Simulation summary

crystal	space group	case	theory	remark	surface energy [J/m²]	measured
α-Li2O	-	(111) surface, thickness t = 13.4 Å	DFT-PBE	-	0.53	-
CoCu2	I4/mmm	(100) surface, thickness t = 4.9 Å	DFT-r2SCAN	doubtful: it includes the strain energy of another functional's geometry	2.01	-
BaCO3	Pnma	(001) surface, thickness t = 4.4 Å	DFT (LDA)	-	0.62	-
bct In	-	(101) surface, thickness t = 10.8 Å	MACE-MPA-0 (machine-learned potential)	doubtful	0.30	In (I4/mmm): mean surface energy = 0.674 J/m² (high temperature, near melting point)
CuAl	P4/mmm	(110) surface, thickness t = 4.1 Å	EAM (force field)	-	1.46	-
Ni2GeSi	P2_1	(100) surface, thickness t = 9.1 Å	DFT (LDA)	-	0.81	-
Zn2SeTe	P3m1	(11-20) surface, 4.1 Å film	PBEsol+U	doubtful: it includes the strain energy of another functional's geometry	0.28	-
WC-type TaC	P-6m2	(11-20) surface, thickness t = 6.0 Å	DFT-PBEsol	-	2.86	TaC (phase not stated): mean surface energy = 1.29 J/m² (1373 K)